Calculated properties

At the ωB97M-V/SMD//B3LYP-D4 level, the first intermediate in the aqueous cleavage of the Si-P bond of SiH2(OH)-PH2 (a cluster model of phosphorus-doped silicon) by F⁻ (3 further explicit waters, etchant at 1 mol/L, associative path; at this point: adduct) shows a bond order (Wiberg) of the Si–P linkage to the departing fragment of 0.90, an IAO charge on the central Si atom of 1.05 e, a leaving-phosphorus IAO charge of -0.24 e and a Wiberg bond order of the new Si–F bond of 0.37.

At the ωB97M-V/SMD//B3LYP-D4 level, the second transition state in the aqueous cleavage of the Si-P bond of SiH2(OH)-PH2 (a cluster model of phosphorus-doped silicon) by water (3 further explicit waters, in pure water, associative path; at this point: Si-P breaks and 3 H transfers) shows a bond order (Wiberg) of the Si–P linkage to the departing fragment of 0.56, an IAO charge on the central Si atom of 1.19 e and a leaving-phosphorus IAO charge of -0.34 e.